DFT results

SrMnSi2 (I4/mmm); SCAN; density of states within about 0.2 eV of the Fermi level 0.567 states/eV per atom; spin polarisation near the Fermi level -15.45 %; largest spin moment on one atom 2.663 μB
CuAu-ordered Ga2AsP (P-4m2), +3% biaxial strain in the (001) plane; rSCAN; energy relative to the unstrained cell 15.56 meV/atom; mean in-plane stress, positive in tension 3.730 GPa
Sr2TiFeO6 (P4/mmm); GGA-PBEsol; lattice constant a 3.860 Å; lattice constant c 7.587 Å; density 5.506 g/cm³; mean distance to the nearest neighbour 2.052 Å
Li2MnV3O10 (Pm, #6); r2SCAN meta-GGA; largest spin moment on one atom 2.730 μB